Simulation summary

B4 ZnO, Re-for-Zn substitution, charge +2, spin 3/2, about Cs symmetry, nucleus: Zn with 4 O at 1.96 to 2.07 Å, 3.47 Å from the atom with the most spin, mean of 2 alike; hybrid DFT (HSE06); quadrupole coupling eQVzz/h of ⁶⁷Zn 11.7 MHz; field-gradient asymmetry η 0.52; net spin on the atom (in its Voronoi cell) 0.006 electrons; net s spin on the atom (in its PAW sphere) 0.002 electrons; net p spin on the atom (in its PAW sphere) 0.002 electrons; net d spin on the atom (in its PAW sphere) 0.001 electrons
Ru (P6_3/mmc), Mn_Ru-H_i pair, 96-site cell, d_pair = 4.48 Å, 1 host neighbor in common, CN(H–Ru) = 6; DFT (r2SCAN); shortest H-Ru distance 1.93 Å
La/V co-substituted ZrO2 (monoclinic, P21/c) with cation fractions of 3.12% and 3.12%, respectively, unstressed, disorder represented by a single Zr30LaVO64 quasirandom cell; hybrid DFT (HSE06); mean static permittivity (at fixed strain) 21.4; lowest principal static permittivity (at fixed strain) 17.1; middle principal static permittivity (at fixed strain) 21.8; highest principal static permittivity (at fixed strain) 25.2
amorphous In-Ga-Zn oxide (In:Ga:Zn = 3:2:1), O atom (bonded to 2 In and 1 Ga; 3.27 Å from the defect) at an O vacancy (charge 0; the missing O was bonded to 2 In, 1 Ga and 1 Zn; nearest metals Zn at 1.5 Å, Ga at 1.7 Å, In at 2.2 Å, In at 2.7 Å and In at 3.2 Å); LAK on r²SCAN geometries (remark: such values missed their lab check; a learned potential made the glass); quadrupole coupling C_Q of ¹⁷O 3.71 MHz
polar orthorhombic (Pca21) ZrO2 with Sn on 6.25% of the cation sites, clamped to the polar phase's (111) plane at -2% biaxial strain, in its own lowest orientation, one quasi-random Zr30Sn2O64 cell; r²SCAN+rVV10 (remark: not checked against measurements); energy relative to the polar Pca21 film -0.4 meV per formula unit
aqueous-phase TS2 for Si-C bond dissociation of the organosilicate low-k dielectric cluster Si(OH)3-CH3 by OH⁻, 2 further explicit waters, etchant at 1 mol/L, associative path; at this point: Si-C breaks and H transfer; ωB97M-V/SMD//B3LYP-D4; Si-C Wiberg bond order (bond to the leaving group) 0.19; intrinsic atomic orbital charge on the central Si 1.88 e; intrinsic atomic orbital charge on the leaving C -1.07 e
initially bare Nb(110), after adsorbing 9.8 S per nm², removal of one surface atom as Nb(g), 0.92 nm² cell; r²SCAN+rVV10 (remark: not checked against measurements; a rebuilt layer, which a real surface needn't reach; an upper bound); removal energy (at the easiest site found, with any ligands taken from the surface) 7.12 eV
Pd on Ta's site in amorphous Ta39Al14N47, mean over sites; DFT (r2SCAN) (remark: not checked against measurements; a learned potential made the glass; some hops differ from the host atom's; some hops don't start from their lowest state; sites were chosen for an easy hop of the host's atom); binding energy to a neighbouring Ta vacancy (positive if they attract) -0.66 eV; activation energy of the vacancy hop relative to Ta's own (barrier difference less binding) -0.38 eV
Si2N2O (Cmc21), B on Si's site next to B on Si's site, in its lowest form at each charge; DD-r²SCAN (remark: the supercell may bias an open shell's anisotropy; not checked against measurements); slope of the formation energy with tensile biaxial strain in the (001) plane (charge -1, Fermi level at the valence band top) 266 meV/%; slope of the formation energy with tensile strain under uniaxial stress along [100] (charge -1, Fermi level at the valence band top) 96 meV/%
Al monomer at a close-packed step on Ta(110); RPBE (remark: the same calculation in r2SCAN+rVV10 missed its lab check on metal adatoms); adsorption energy at the step's foot, from the free atom (negative if bound) -4.016 eV
amorphous In-Zn oxide (In:Zn = 5:1), Zn atom (bonded to 5 O; 3.37 Å from the defect) at an O vacancy holding one H (charge -1; as H on metal; the missing O was bonded to 4 In; nearest metals In at 1.7 Å, In at 2.4 Å, In at 2.4 Å, In at 2.8 Å and Zn at 3.4 Å); LAK on r²SCAN geometries (remark: such values missed their lab check; a learned potential made the glass; metals trap two of the electrons, and in HSE06 such forms are almost never as stable as charge +1); quadrupole coupling C_Q of ⁶⁷Zn -29.1 MHz
2H-MoTe2:V (P63/mmc, [V] = 5.4×10²⁰ cm⁻³, 4.17% of Mo sites), neutral dopants periodically arranged in the layered bulk, cell fixed to the undoped r2SCAN+rVV10 one, spin-orbit interaction omitted; TASK on r²SCAN+rVV10 geometries (remark: not checked against measurements); energy of the conduction valley at K relative to the band edge (undoped host) 0.027 eV; change on doping in the energy of the conduction valley at K relative to the band edge -0.004 eV; depth of the valence valley at K below the valence band edge (undoped host) 0.038 eV; change on doping in the depth of the valence valley at K below the valence band edge -0.028 eV
α-cristobalite SiO2(101) with a single-silanol surface concentration of 4.9 × 10¹⁴ cm⁻², reaction O-H* + SiH3Me → O-SiH2Me* + H2 (first ligand exchange), in-plane supercell area of 1.63 nm²; transition-state theory on r²SCAN+rVV10 (remark: this method missed its lab check on barriers); log10 of the rate of crossing the barrier in s⁻¹ (from the gas at 1 Torr, per free site, 100 °C) -15.6; log10 of the rate of crossing the barrier in s⁻¹ (from the gas at 1 Torr, per free site, 200 °C) -12.0; log10 of the rate of crossing the barrier in s⁻¹ (from the gas at 1 Torr, per free site, 300 °C) -9.6; log10 of the rate of crossing the barrier in s⁻¹ (from the gas at 1 Torr, per free site, 400 °C) -7.9; log10 of the rate constant of crossing the barrier in s⁻¹ (from the adsorbed state, 100 °C) -9.4; log10 of the rate constant of crossing the barrier in s⁻¹ (from the adsorbed state, 200 °C) -5.1
amorphous indium-gallium oxide (1:2 In:Ga), Ga atom (bonded to 4 O at 1.82 to 1.93 Å), defect-free, melt-quenched sample 3; LAK on r²SCAN geometries (remark: such values missed their lab check; a learned potential made the glass); quadrupole coupling C_Q of ⁷¹Ga -18.2 MHz
the reaction CHCC* → CH* + C2* on Si/Ti-terminated Ti5Si3(0001); harmonic transition-state theory on RPBE//rev-vdW-DF2 (remark: the program warned about an electronic state; an adsorbed atom has sunk below the surface); log10 of the backward rate constant in s⁻¹ (300 °C, per site at unit coverages) -11.3
zinc-blende Si0.5Ge0.5, Ge vacancy complexed with a P-for-Ge substitution, chemically ordered alloy, total spin moment of 1 μ_B in the 0 charge state and 0 μ_B in the -1 charge state; DFT (r2SCAN) (remark: the same atoms are lower as another defect; it has rearranged away from the named sites; this method missed its lab check); transition level above valence band (0/-1) 0.37 eV; transition level below conduction band (0/-1) 0.41 eV